Simulation summary

Task: estimate the BLYP result for the (110) surface of Al2Se3 (Imm2) (10.9 Å film).
Answer: EA 3.67 eV

Task: estimate the r2SCAN+rVV10 result for the (11-20) surface of KNCO (R3m) (12.5 Å film).
Answer: EA 0.98 eV

Q: What does HISS give for the Cu2SiTe3 (010) surface (Cc, #9) (thickness t = 12.5 Å)?
A: The EA is 5.10 eV.

Q: What does r²SCAN give for the InTiF5 (010) surface (Imm2, #44) (thickness t = 4.5 Å)?
A: The EA is 5.04 eV.

Q: What does HSE give for a neutral V(C) center (site 1 of 2) in a sheet of ZnB2C8N8 (calculated in a cell of 19 atoms) (remark: doubtful)?
A: The EA is 5.01 eV.

Task: estimate the r²SCAN result for the HfV2O6 (110) surface (C2/m, #12) (thickness t = 6.5 Å).
Answer: EA 4.61 eV

Task: estimate the vdW-DF3-opt2 result for the (001) surface of BiNbO4 (I41/a) (8.4 Å film).
Answer: EA 4.45 eV

Q: What does r2SCAN+rVV10 give for a sheet of GeAs2Te4 (R-3m) (2 layers)?
A: The EA is 4.32 eV.

Q: What does mBEEF give for the RbIrPoO6 (11-20) surface (P312, #149) (thickness t = 5.5 Å)?
A: The EA is 5.94 eV.

Task: estimate the HSE result for a Ge(In) center in a sheet of InS (on 1 of 18 sublattice sites).
Answer: EA 4.52 eV

Task: estimate the LAK result for the GeSi4 (101) surface (I41/amd, #141) (11.5 Å slab, dangling bonds saturated with H).
Answer: EA 3.31 eV

Task: estimate the rev-vdW-DF2 result for a Te(Se) center (site 1 of 3) in a sheet of Hf2SSe3 (on 1 of 18 sublattice sites).
Answer: EA 5.17 eV